Calculations on the gas-phase ion-pair formation e⁻ + nBuNH2 → CH3CH2CH2CH2NH⁺ (rearranged) + H⁻ + e⁻ (parent molecule: butylamine) with CCSD(T)//ωB97X-D3(BJ) (remark: not checked against measurements) yield a thermochemical threshold energy at 0 K of 8.68 eV. Calculations on a Cl atom (bonded to 3 Co of the surface; one of 2 alike) of reacted SiCl4 (split into Cl2Si (on Co) and 2 × Cl (on Co)) on clean (0001) surface of cobalt (θ = 1.19 nm⁻²) with RPBE ΔSCF on r2SCAN+rVV10 geometries (remark: its lab check passed, but had no case like this; other products may be lower) yield a core-level Cl 2p3/2 binding energy (from the Fermi level, calibrated to one measured line) of 198.67 eV. Calculations on gaseous ZrCl(OH)3⁺ (doublet, cation of: chlorotrihydroxozirconium) with ωB97X-D3(BJ) (remark: a structure keeps a stray imaginary mode) yield a largest O-Zr-O angle of 117 degrees. Calculations on the O atom (of those within 4 Å) whose 1s level changes most at an O vacancy holding two H (charge 0) in amorphous InGaZnO4 with a low mass density of 5.53 g cm⁻³ with r2SCAN ΔSCF (remark: not checked against measurements; a learned potential made the glass; some sites aren't minima in HSE06; some sites include a lasting rearrangement of the glass) yield a core-level O 1s binding-energy shift (relative to its element's mean in the defect-free film, mean over 8 sites) of -0.34 eV, a core-level O 1s binding-energy shift (relative to its element's mean in the defect-free film, lowest of 8 sites) of -0.90 eV, a core-level O 1s binding-energy shift (relative to its element's mean in the defect-free film, highest of 8 sites) of 0.12 eV and a scatter (1σ) of the core-level O 1s binding-energy shift (over 8 sites) of 0.30 eV. Calculations on the unimolecular decomposition of the free CoI(CO)3 cation to I + Co(CO)3⁺ with ωB97M-V//ωB97X-D3(BJ) (remark: not checked against measurements; far from the other functionals; a ground state's spin is unsure) yield a dissociation energy at 0 K of 1.05 eV. Calculations on cleavage through a sheet of interstitial H in the (0001) plane of silicon carbide in P63mc, hexagonal (4H stacking, 2 H per primitive (1×1) surface cell (24.4 per nm²), neutral supercell, separated between atomic planes initially 1.89 Å apart, one half ending in Si and the other in C) with DFT-r2SCAN (remark: the guests by themselves already part the crystal; on a k-mesh that may miss the band edges) yield a calculated band gap (at a rigid opening of 0.25 Å) of 2.58 eV, a calculated band gap (at a rigid opening of 0.45 Å) of 2.62 eV, a calculated band gap (at a rigid opening of 0.52 Å) of 2.63 eV, a calculated band gap (at a rigid opening of 0.65 Å) of 2.65 eV, a calculated band gap (at a rigid opening of 0.9 Å) of 2.69 eV and a calculated band gap (at a rigid opening of 1.4 Å) of 2.76 eV. Calculations on Hf0.5Zr0.5O2:Ti (6.25 cat%) in the monoclinic P21/c phase (ε_xx = ε_yy = +3% referred to the polar phase's (111) plane, this phase's own lowest-energy orientation, one SQS realization, Hf15Zr15Ti2O64) with r2SCAN+rVV10 yield a volume per cation site of 33.67 Å³ and a mean in-plane stress (positive if tensile) of 0.8 GPa. Calculations on a Hf atom (in C6H19HfN4; bonded to 3 N, and to 2 N of the surface) of the adsorbed product of the step N-Hf(NEtMe)3* + N2H4 → N-Hf(NEtMe)2(NHNH2)* + HNEtMe (earlier: Hf(NEtMe)4 binds at N-H and loses NEtMe as HNEtMe) on β-Si3N4(0001) slab terminated by 6.0 NH2 and 6.0 NH per square nanometer of surface (θ = 0.67 nm⁻²) with r2SCAN on r2SCAN+rVV10 geometries (remark: the product may have lower forms) yield a Bader charge of Hf (ground state) of 2.40 e, a Bader charge of Hf (with the core hole, counting its charge) of 2.40 e and an adsorbate's gain of Bader electrons with the core hole (which overstates the charge transfer) of 0.35. With HSE06 (partly with r2SCAN force constants) + T-matrix and Boltzmann transport, we obtain for As on Al's site in zinc-blende AlP in F-43m (charge +2, no free-carrier scattering, 1e20 defects/cm³, 300 K, relaxation-time approximation) (remark: the same calculation in r2SCAN missed its lab check on dopants that give free carriers; the defect's scattering is probably a little low) a phonon frequency (below which 50% of the heat is carried) of 2.4 THz and a phonon mean free path (below which 50% of the heat is carried) of 250 nm. Calculations on the Σ3 (110)/(114)[1-10] asymmetric tilt grain boundary in rock-salt TaC with PBEsol + Landauer transport (remark: the same calculation in r2SCAN missed its lab check on pure metals' clean boundaries) yield a specific resistance of 1.58 fΩ m², a mean electron reflection probability (incident from the (110) grain) of 63.2 %, a mean electron reflection probability (incident from the (114) grain) of 61.9 % and a Landauer conductance per area of 0.3947 ×10¹⁵ S/m². Calculations on the aqueous cleavage of the Si-N bond of SiCl(OH)2-NHSiH3 (a cluster model of nitride with leftover Cl) by water (helped by H3PO4) (3 further explicit waters, etchant at 1 mol/L, associative path) with LC-ωPBE-D3(BJ)/SMD//B3LYP-D4 (remark: this method missed its lab check; the change with temperature is unreliable; ωB97M-V's Si-N barriers are far below those from measured etch rates) yield a log10 of the Eyring rate per bond in s⁻¹ (80 °C, 1 mol/L of etchant) of 4.0 and a log10 of the Eyring rate per bond in s⁻¹ (160 °C, 1 mol/L of etchant) of 3.7. Calculations on the N interstitial next to the O interstitial in silicon (most favourable atomic arrangement for each defect charge) with DD-r2SCAN yield a relaxation volume (charge -1, Fermi level at the valence band top) of 11.8 Å³, a relaxation volume (charge -1, Fermi level at the conduction band bottom) of 14.5 Å³, a slope of the formation energy with tensile biaxial strain in the (001) plane (charge -1, Fermi level at the valence band top, minimum over orientations) of -185 meV/%, a slope of the formation energy with tensile biaxial strain in the (001) plane (charge -1, Fermi level at the valence band top, maximum over orientations) of 94 meV/%, a slope of the formation energy with tensile strain under uniaxial stress along [110] (charge -1, Fermi level at the valence band top, minimum over orientations) of -147 meV/% and a slope of the formation energy with tensile strain under uniaxial stress along [110] (charge -1, Fermi level at the valence band top, maximum over orientations) of 66 meV/%. Calculations on gaseous MoCl(CO)3⁺ (triplet, cation of: tricarbonylchloromolybdenum) with PBE0-D3(BJ)//ωB97X-D3(BJ) yield an electronic energy of the singlet relative to the triplet of 0.24 eV and an electronic energy of the quintet relative to the triplet of 0.45 eV. With a collision-limit estimate on ωB97M(2)//PBE0-D3(BJ), we obtain for the gas-phase reaction GeMe3(O2CH) → GeMe3 + O2CH (remark: not checked against measurements) a log10 of an upper bound on the high-pressure rate constant in s⁻¹ (200 °C) of -30.5, a log10 of an upper bound on the high-pressure rate constant in s⁻¹ (300 °C) of -21.8 and a log10 of an upper bound on the high-pressure rate constant in s⁻¹ (400 °C) of -15.8. Calculations on the transition state of the gas-phase oxygen transfer RhCl(CO)2 + N2O → RhOCl(CO)2 + N2 (via the spin-triplet route) with ωB97X-D3(BJ) yield a magnitude of the imaginary frequency of 194 cm-1, a Rh-N distance (additional bond between the two reactants) of 2.36 Å, a Rh-N Mayer bond order (additional bond between the two reactants) of 0.37, a total Hirshfeld charge on the first reactant's atoms of 0.34 e and a net spin population on the first reactant's atoms of 1.02. With DFT (LDA), we obtain for the polar Pca2₁ phase of ZrO2 with 12.5 cat.% V and N on 6.25% of anion sites (cell and ions relaxed to zero stress, single Zr28V4O60N4 SQS cell) (remark: not checked against measurements; a more distorted form of the stress-free polar phase is lower) a mean optical permittivity of 5.94. With scalar-relativistic r2SCAN, we obtain for the isolated neutral Xe–Tl diatomic system (lowest electronic state identified) a highest occupied orbital energy (0.4 Å apart) of -4.12 eV, a highest occupied orbital energy (0.45 Å apart) of -4.50 eV, a highest occupied orbital energy (0.5 Å apart) of -4.28 eV, a highest occupied orbital energy (0.6 Å apart) of -4.24 eV, a highest occupied orbital energy (0.7 Å apart) of -2.47 eV and a highest occupied orbital energy (0.8 Å apart) of -3.32 eV. With r2SCAN-D4//ωB97X-D3(BJ), we obtain for H atom loss from gaseous CF3OCH3 to form CF3OCH2 (parent molecule: methyl trifluoromethyl ether) (remark: not checked against measurements) a bond dissociation energy at 0 K of 4.05 eV. Calculations on a (0001) slab in vacuum with 4 cation layers cleaved from bulk wurtzite GaN (space group P6_3mc) (2×2 cell, with 1 × (N³⁻ added on the positive face and N³⁻ taken off on the negative face) per 35 Å² cell) with r2SCAN+rVV10 (remark: not checked against measurements) yield a polar displacement in the film's middle as a share of the bulk's (along the bulk's direction) of 96 %, a polar displacement of the cations relative to the anions in the film's middle (in-plane magnitude) of 0.000 Å and a polar displacement of the cations relative to the anions in the film's middle (toward the positive face) of 0.615 Å. With harmonic transition-state theory on r2SCAN+rVV10//rev-vdW-DF2, we obtain for the dissociation of cyclo[CH(SiH)CHCHCHCH]* into cyclo[CH(Si)CHCHCHCH]* and H* on the Si-terminated (011) surface of MnP-type RhSi (axes b < a < c) (remark: the same calculation in rev-vdW-DF2 missed its lab check on barriers) a log10 of the forward rate constant in s⁻¹ (200 °C) of 8.0, a log10 of the forward rate constant in s⁻¹ (300 °C) of 8.9, a log10 of the forward rate constant in s⁻¹ (400 °C) of 9.6 and a log10 of the backward rate constant in s⁻¹ (300 °C, per site at unit coverages) of 11.8. Calculations on gaseous CuI (name: copper monoiodide) with ωB97X-D3(BJ) yield a Hirshfeld charge on the Cu atom of 0.36 e and a Hirshfeld charge on the I atom of -0.36 e. With harmonic transition-state theory on RPBE//rev-vdW-DF2, we obtain for the reaction Al(CH3)I* → AlI* + CH3* on Al-terminated Al3Ta(110) (remark: the surface itself rearranges; the saddle has no imaginary mode on a rigid slab) a log10 of the backward rate constant in s⁻¹ (300 °C, per site at unit coverages) of 9.5. With DFT-PBEsol, we obtain for tetragonal P42/nmc ZrO2 with Y substituting 6.25% of the cation sites and charge-compensating vacancies on 1.56% of the O sites (ε_xx = ε_yy = 0% referred to the polar phase's (111) plane, this phase's own lowest-energy orientation, one SQS realization, Zr30Y2O63) (remark: not checked against measurements) a mean optical permittivity of 5.49. With r2SCAN-D4//ωB97X-D3(BJ), we obtain for the gas-phase dissociative ionization e⁻ + SH(OiPr) → S(OiPr) + H⁺ + 2 e⁻ (remark: not checked against measurements) a thermochemical threshold energy at 0 K of 16.71 eV.